Computed values

CrTeBr (P3m1)
functional: r2SCAN + spin-orbit coupling
m_orb(Cr) for M ∥ c: 0.017 Bohr magnetons
m_orb(Te) for M ∥ c: 0.025 Bohr magnetons
Cr orbital magnetic moment (spin quantization axis along a): 0.017 Bohr magnetons
Te orbital magnetic moment (spin quantization axis along a): 0.031 Bohr magnetons

HgTl2O2 (P21/c)
functional: r2SCAN+rVV10
Vzz at the Hg nucleus: -71.1 ×10²¹ V/m²
electric field gradient asymmetry η at the mercury nucleus: 0.05
magnitude of the Hg quadrupole coupling constant: 665 MHz
highest Hg NQR frequency: 333 MHz